r2SCAN run on CaPr2Y2Zn3 [P4/mmm] finished: bulk elastic modulus = 41 GPa
r2SCAN+U run on Cu4GeO4 [#137] finished: bulk elastic modulus = 50 GPa
r2SCAN+rVV10 run on In4Se2S3 [C2/m] finished: bulk elastic modulus = 57 GPa
r2SCAN run on Si16BC14N [#25] finished: bulk elastic modulus = 221 GPa
r2SCAN run on U2Re2C3 [C2/m] finished: bulk elastic modulus = 183 GPa
r2SCAN run on Ca2Ga2O5 [#46] finished: bulk elastic modulus = 145 GPa
r2SCAN+rVV10 run on Li2MgSe2 [#156] finished: bulk elastic modulus = 35 GPa
r2SCAN+rVV10 run on rock-salt aluminium nitride finished: bulk elastic modulus = 279 GPa [expt.: bulk modulus 221 GPa (rock-salt, high-pressure phase, zero-pressure value, energy-dispersive XRD)]
r2SCAN run on Mn2NiBe [P4/nmm] finished: bulk elastic modulus = 104 GPa
r2SCAN run on Eu2AgInAs2H2 [P-4m2] finished: bulk elastic modulus = 49 GPa
r2SCAN run on Hf2Ta2C2AsP [#186] finished: bulk elastic modulus = 217 GPa
r2SCAN+U run on AgPb2Ni2V3O12 [#142] finished: bulk elastic modulus = 112 GPa